{"compound": "hexagonal Mg2Al", "space_group": "P-62m, hexagonal", "method": "r2SCAN meta-GGA", "density [g/cm³]": 2.06, "energy above competing phases [meV/atom]": 27, "cohesive energy [eV/atom]": 2.33, "states at Fermi level [per eV per atom]": 0.37}